Calculated properties

Ca4Cu3Si (calcium copper silicide) (Pmm2, No. 25) by r2SCAN meta-GGA → V/N 24 Å³ per atom